{"formula": "AlEt3 adsorbed on 4H-SiC(0001), with one H on each top Si atom", "case": "coverage 1.02 per nm², intact", "xc": "rev-vdW-DF2//r2SCAN+rVV10", "remark": "not checked against measurements; counts from the monomer, though the vapour can be largely dimers", "electronic adsorption energy ΔE_ads, exothermic negative [eV]": -0.58}
{"formula": "SiH(NMe2)3 adsorbed on α-cristobalite SiO2(101) with 2.4 OSiMe3 and 2.4 OH per nm²", "case": "coverage 0.61 per nm², intact", "xc": "r2SCAN+rVV10", "remark": "not checked against measurements; distant slab atoms move, so it may depend on the cell's size; one of several forms of this termination", "electronic adsorption energy ΔE_ads, exothermic negative [eV]": -0.75}
{"formula": "SiCl4 adsorbed on bare monoclinic HfO2(-111)", "case": "coverage 0.76 per nm², intact", "xc": "r2SCAN+rVV10", "remark": "not checked against measurements; at best metastable, as a reacted form is lower in r2SCAN+rVV10", "electronic adsorption energy ΔE_ads, exothermic negative [eV]": -1.80}
{"formula": "dicobalt hexacarbonyl tert-butylacetylene adsorbed on amorphous InGaZnO4 with 6.9 OH per nm²", "case": "coverage 0.43 per nm², intact", "xc": "r2SCAN+rVV10", "remark": "not checked against measurements; one small patch, and a learned potential made the glass; the surface is metastable, as it has a lower form", "electronic adsorption energy ΔE_ads, exothermic negative [eV]": -1.02}
{"formula": "atomic Cl adsorbed on β-Si3N4(0001) with 6.0 Si-H and 6.0 NH per nm²", "case": "coverage 0.67 per nm²", "xc": "rev-vdW-DF2//r2SCAN+rVV10", "remark": "not checked against measurements; the gap nearly closes, so it's sensitive to the cell and method", "electronic adsorption energy ΔE_ads, exothermic negative [eV]": -1.41, "ΔE_ads relative to ½ Cl₂(g) [eV]": 0.01}
{"formula": "HF on bare silicon(111), (2×2) with adatoms and rest atoms", "case": "coverage 0.65 per nm², intact", "xc": "r2SCAN+rVV10", "remark": "this method missed its lab check; at best metastable, as a reacted form is lower in r2SCAN+rVV10", "electronic adsorption energy ΔE_ads, exothermic negative [eV]": -0.40}
{"formula": "adsorbed MoO₂Cl₂ on the Si₀.₅Ge₀.₅(100)-2×1 surface with singly H-terminated dimers (one H per dimer atom)", "case": "coverage 0.82 per nm², intact", "xc": "r2SCAN+rVV10", "remark": "not checked against measurements; one random arrangement of the alloy; at best metastable, as a reacted form is lower in r2SCAN+rVV10", "electronic adsorption energy ΔE_ads, exothermic negative [eV]": -0.47}
{"formula": "HCOOH on the TiN(111) surface passivated by a complete layer of NH where the next N layer would be", "case": "coverage 1.08 per nm², intact", "xc": "rev-vdW-DF2", "remark": "not checked against measurements; an idealized termination", "electronic adsorption energy ΔE_ads, exothermic negative [eV]": -0.49}